DFT results

AgAuAl2O4 in P-6m2; SCAN; mean electron mass 0.57 electron masses
RbK4CuSb2 in R-3m; PBEsol; mean electron mass 0.19 electron masses
caesium hexafluorogermanate (Cs2GeF6) in Fm-3m; PBEsol; mean electron mass 0.64 electron masses
MgCdHgZnS4 in Pm; PBEsol; mean electron mass 0.14 electron masses
Rb3AuI2 in I4/mmm; WC; mean electron mass 0.60 electron masses
Ag2TlInI4 in P2/m; r2SCAN+rVV10 (remark: doubtful); mean electron mass 0.36 electron masses
Ca3Tl3Se2SCl3 in Cm; rVV10 (remark: doubtful); mean electron mass 1.23 electron masses
AsSeBr in P21/m; r2SCAN+D3(BJ)-ATM (remark: doubtful); mean electron mass 0.51 electron masses
Mg4ZnS5 in I-4m2; PBEsol; mean electron mass 0.24 electron masses
BaRaZrSnO6 in F-43m; MS0; mean electron mass 0.45 electron masses
GaWO4F in P4/nmm; EV93; mean electron mass 1.44 electron masses
NaAlSnS4 in I-4; PBEsol; mean electron mass 0.41 electron masses
GaSc4InN6 in P3m1; PBEsol; mean electron mass 0.31 electron masses
Fr2Tl2I3Br in Pm; PBEsol; mean electron mass 0.40 electron masses
CaCd2C3N6 in C2/m; r2SCAN (remark: doubtful: two programs disagree under PBEsol); mean electron mass 0.69 electron masses
In6P3AsSb2 in P3m1; HISS; mean electron mass 0.06 electron masses